initially bare GaN(10-10), after adsorbing 8.1 F per nm², 0.99 nm² cell by r2SCAN+rVV10 (remark: a rebuilt layer, which a real surface needn't reach; from a provisional projection) → ⟨ICOHP⟩ of intact Ga–N back bonds, before modification, surface Ga sites taking up 1 added F -6.15 eV, mean ICOHP of remaining gallium–nitrogen back bonds after the modification at surface Ga attached to 1 added F -6.09 eV
I-covered ZrN(100) at a coverage of 9.5 I atoms/nm², starting from the clean surface, 0.84 nm² surface cell by r2SCAN+rVV10 (remark: from a provisional projection) → ⟨ICOHP⟩ of intact Zr–N back bonds, before modification, surface Zr sites taking up 1 added I -3.69 eV, mean ICOHP of remaining zirconium–nitrogen back bonds after the modification at surface Zr attached to 1 added I -3.63 eV
initially bare HfN(100), after adsorbing 19.6 F per nm², 0.81 nm² cell by r2SCAN+rVV10 (remark: a rebuilt layer, which a real surface needn't reach; from a provisional projection; the slab may be too thin) → avg. ICOHP(Hf–N) before modification (intact back bonds, lifted surface Hf bound to 1 added F) -3.45 eV, avg. intact Hf-N back-bond ICOHP (after modification, lifted surface Hf bonded to 1 added F) -3.54 eV